Computed values

Crystal  Case  Theory  Remark  Stable charge with the Fermi level at the VBM of In0.5Ga0.5As [e]  Stable charge with the Fermi level at the CBM of In0.5Ga0.5As [e]
regular As-As bond with added 2 H near the interface of Al2O3 on As-terminated In0.5Ga0.5As(001)  top interface Al2O3/In0.5Ga0.5As(001) with As termination, no. 1, 1.2 Å on the In0.5Ga0.5As side  r2SCAN  one site in one model; shallow levels aren't counted; includes a wider rearrangement of the stack  2  0.00